Calculated properties

Ta2Mo2CoIrRh2 in Pmmm, 1 + 1 superlattice | HSE06 | computed electronic band gap: 0.00 eV